Calculated properties

hexagonal copper(I) iodide (101̄0)/rhombohedral alumina(0001) | r2SCAN+rVV10 | work of separation per unit area 0.533 J m⁻² | shortest distance across the interface 2.06 Å | dipole potential step across the interface 0.101 eV
gold(111)/zinc diphosphide (001) | r2SCAN+rVV10 (remark: this method failed a lab check: work of separation) | work of separation per unit area 1.19 J m⁻²
magnesium sulfide (100)/CsHgF₃(100) | r2SCAN+rVV10 | work of separation per unit area 1.44 J m⁻² | shortest distance across the interface 1.89 Å | dipole potential step across the interface 0.410 eV
magnesium germanium phosphide (110)/tin dioxide (110) | r2SCAN+rVV10 | work of separation per unit area 1.58 J m⁻² | shortest distance across the interface 1.67 Å | dipole potential step across the interface -1.07 eV
titanium(101̄0)/pentamolybdenum trisilicide (110) | r2SCAN+rVV10 | work of separation per unit area 5.00 J m⁻² | shortest distance across the interface 2.52 Å | contact potential difference -0.947 eV
Pnma NiSi(111) on Fm-3m HfO2(111) | r2SCAN+rVV10 (remark: this method failed a lab check: work of separation) | work of separation per unit area 1.26 J m⁻²
VIr₃(110)/MgSe₂(110) | r2SCAN+rVV10 (remark: this method failed a lab check: work of separation) | work of separation per unit area 2.83 J m⁻²
Pm-3m ScAl3(111) on P63mc ZnO(11-20) | r2SCAN+rVV10 (remark: this method failed a lab check: work of separation) | work of separation per unit area 2.02 J m⁻²
platinum(100)/manganese(II) oxide (100) | r2SCAN+rVV10 (remark: this method failed a lab check: work of separation) | work of separation per unit area 2.29 J m⁻²
Co₂MnSi(110)/YPt₂(110) | r2SCAN+rVV10 | work of separation per unit area 3.32 J m⁻² | shortest distance across the interface 2.42 Å | contact potential difference 0.356 eV
tungsten disulfide (0001)/gallium arsenide (110) | r2SCAN+rVV10 | work of separation per unit area 0.253 J m⁻² | shortest distance across the interface 3.43 Å | dipole potential step across the interface 0.0599 eV
zirconium trisulfide (001)/ScNiSb(110), fit 2 | r2SCAN+rVV10 | work of separation per unit area 0.963 J m⁻² | shortest distance across the interface 2.23 Å | dipole potential step across the interface 0.629 eV
P63/mmc Ti(0001) on I4/mmm WSi2(110) | r2SCAN+rVV10 | work of separation per unit area 4.89 J m⁻² | shortest distance across the interface 2.44 Å | contact potential difference 0.341 eV
Fm-3m Pt(111) on R-3m Tl2O(0001) | r2SCAN+rVV10 (remark: this method failed a lab check: work of separation) | work of separation per unit area 1.50 J m⁻²
I4/m Ba2CaWO6(001) on Fm-3m CaS(100) | r2SCAN+rVV10 | work of separation per unit area 1.24 J m⁻² | shortest distance across the interface 2.52 Å | dipole potential step across the interface -1.22 eV
Li₂PdO₂(011)/aluminum nitride (101̄0) | r2SCAN+rVV10 | work of separation per unit area 2.25 J m⁻² | shortest distance across the interface 1.87 Å | dipole potential step across the interface -3.02 eV
hexagonal molybdenum disulfide (0001)/GST124(0001) | r2SCAN+rVV10 | work of separation per unit area 0.277 J m⁻² | shortest distance across the interface 3.53 Å | dipole potential step across the interface 0.148 eV
zirconium trisulfide (001)/GST124(0001) | r2SCAN+rVV10 | work of separation per unit area 0.285 J m⁻² | shortest distance across the interface 3.75 Å | dipole potential step across the interface 0.0514 eV
sodium oxide (111)/aluminum phosphide (111)A | r2SCAN+rVV10 | work of separation per unit area 1.88 J m⁻² | shortest distance across the interface 1.87 Å | dipole potential step across the interface -4.30 eV
P63/mmc C(0001) on F-43m BeSe(111)A, fit 2 | r2SCAN+rVV10 (remark: this method failed a lab check: work of separation) | work of separation per unit area 0.358 J m⁻²
LuMg(100)/chromium nitride (100) | r2SCAN+rVV10 (remark: this method failed a lab check: work of separation) | work of separation per unit area 2.75 J m⁻²
potassium peroxide (110)/Ca₄Sb₂O(001), fit 2 | r2SCAN+rVV10 | work of separation per unit area 0.794 J m⁻² | shortest distance across the interface 2.31 Å | dipole potential step across the interface -3.06 eV
Pnma MgB4(001) on Pnma SnS(100) | r2SCAN+rVV10 | work of separation per unit area 1.05 J m⁻² | shortest distance across the interface 2.28 Å | dipole potential step across the interface 0.308 eV
potassium tetrachloropalladate(II) (111)/silicon(100) | r2SCAN+rVV10 | work of separation per unit area 1.26 J m⁻² | shortest distance across the interface 2.11 Å | dipole potential step across the interface -0.0731 eV
Pnma LaYO3(110) on Fd-3m ZnGa2O4(111), fit 3 | r2SCAN+rVV10 | work of separation per unit area 2.40 J m⁻² | shortest distance across the interface 1.94 Å | dipole potential step across the interface -1.46 eV
platinum(111)/niobium-germanium(111) | r2SCAN+rVV10 | work of separation per unit area 4.83 J m⁻² | shortest distance across the interface 2.57 Å | contact potential difference 2.20 eV
niobium diselenide (0001)/CuPN₂(100) | r2SCAN+rVV10 (remark: this method failed a lab check: work of separation) | work of separation per unit area 0.625 J m⁻²
P63/mmc Na3Sb(10-10) on F-43m BeS(110) | r2SCAN+rVV10 | work of separation per unit area 0.435 J m⁻² | shortest distance across the interface 2.61 Å | dipole potential step across the interface -1.42 eV
germanium(111)/zinc-blende boron nitride (110), fit 2 | r2SCAN+rVV10 | work of separation per unit area 0.761 J m⁻² | shortest distance across the interface 2.14 Å | dipole potential step across the interface -0.327 eV
SrCaSn(100)/monoclinic HZO(001) [ferroelectric hafnia (100)] | r2SCAN+rVV10 | work of separation per unit area 0.894 J m⁻² | shortest distance across the interface 2.28 Å | dipole potential step across the interface -1.12 eV
rhodium(001)/hafnium oxide (001) (tetragonal zirconia structure) | r2SCAN+rVV10 (remark: this method failed a lab check: a work of adhesion's change between two substrates) | interface separation energy 1.75 J m⁻² | work of adhesion (limited to the metal's work of cohesion) 1.75 J m⁻² | Young's contact angle 116 degrees
Cmcm CrB(021) on C2/m Pt3Si(11-1) | r2SCAN+rVV10 | work of separation per unit area 5.25 J m⁻² | shortest distance across the interface 2.41 Å | contact potential difference -0.613 eV